Computed values

Ba3In2Sn3 (P21/m, no. 11), substitutional Al impurity at the Sn site (9-fold site), 1 in 12 by DFT (r2SCAN) => DOS near EF (about ±0.4 eV) 0.362 states/eV per atom
LaIrCoO6 (P312, no. 149), neutral native Ir interstitial, 27-atom cell by DFT-PBEsol => DOS near EF (about ±0.4 eV) 0.498 states/eV per atom, spin polarization near the Fermi level -24.23 %, net magnetic moment of the simulation cell (spin only) 5.793 Bohr magnetons, maximum spin magnetic moment on a single atom 0.605 Bohr magnetons